Calculated properties

We ran r2SCAN+rVV10 on GeSb2S4 [R3m, no. 160] and found that its cell volume per atom is 23 A^3/atom.
We ran EAM (force field) on Ni7Cu2 [P-62m, no. 189] and found that its isotropic shear modulus μ (Hill approximation) is 50.12 GPa, its modulus of elasticity (Hill average) is 133.0 GPa, its elastic modulus C11 is 203.1 GPa, its elastic modulus C12 is 91.77 GPa, its elastic modulus C13 is 67.64 GPa and its elastic modulus C33 is 295.2 GPa.